Computed values

compound  space group  case  method  result
vanadium(IV) telluride  -  atomically thin sheet, +1.5% uniaxial strain in its plane, at right angles to a shortest lattice vector  LDA  largest local spin magnetic moment μ_spin 0.578 μ_B
zinc-blende Si0.5Ge0.5  F-43m  -  rSCAN  computed smallest valence-to-conduction band gap at the same k-point 2.081 eV